trigonal Ti<sub>8</sub>C<sub>3</sub>As<sub>2</sub>N<sub>3</sub> (space group P-3m1, #164)
functional: r²SCAN
mean Bader charge (Ti): 1.69 e
mean Bader charge (C): -1.88 e
mean Bader charge (As): -1.17 e
mean Bader charge (N): -1.85 e